{"formula": "monoclinic Rb3Cr2Se4", "sg": "C2/c", "xc": "hybrid DFT (HSE06)", "calculated E_g^dir [eV]": 0.76}
{"formula": "triclinic Cu5O4F", "sg": "P1", "xc": "hybrid DFT (HSE06)", "calculated E_g^dir [eV]": 1.82, "density ρ [g/cm3]": 5.96}